Compound  Case  Method  Remark  Sublimation entropy at 298 K and 1 bar [J/(mol K)]
solid Os(C5Me5)H5  molecular solid, space group P21212, 4 formula units in the primitive cell  rev-vdW-DF2  this method missed its lab check on differences between like compounds; probably too high, as the crystal has no thermal expansion or disorder; a very soft mode may overstate the entropy and pressure  194
sublimation In2(C4H7O3)2(Me)4(s) → In2(C4H7O3)2(Me)4(g) (C4H7O3 has SMILES COC(=O)C(C)[O-])  molecular crystal, space group P21  rev-vdW-DF2  this method missed its lab check on differences between like compounds; probably too high, as the crystal has no thermal expansion or disorder  294
the sublimation 1/2 Ga2(C11H23NO3)2(Me)2(s) → GaC12H26NO3(g) (C11H23NO3 has SMILES COCCN(CC(C)(C)[O-])CC(C)(C)[O-])  molecular crystal, space group P-1, 1 formula unit per primitive cell, hypothetical packing copied from the Al analogue  rev-vdW-DF2  this method missed its lab check on differences between like compounds; probably too high, as the crystal has no thermal expansion or disorder  251
sublimation Ag4(C10H17N2)4(s) → Ag4(C10H17N2)4(g) (C10H17N2 has SMILES CC1(C)CC2CC(C)(C)[N-]C2=N1)  molecular crystal, space group Fddd, 2 formula units per primitive cell, an ordered model of a disordered crystal  rev-vdW-DF2  this method missed its lab check on differences between like compounds; probably too high, as the crystal has no thermal expansion or disorder  307
sublimation Pb2(hmds)2(OiPr)2(s) → Pb2(hmds)2(OiPr)2(g)  molecular crystal, space group P1̄, Z = 1 in the primitive cell  rev-vdW-DF2  this method missed its lab check on differences between like compounds; probably too high, as the crystal has no thermal expansion or disorder  256
solid Tl(diglyme)(hfac)  molecular crystal, space group Pnma, 4 formula units per primitive cell  rev-vdW-DF2  this method missed its lab check on differences between like compounds; probably too high, as the crystal has no thermal expansion or disorder; a very soft mode may overstate the entropy and pressure  240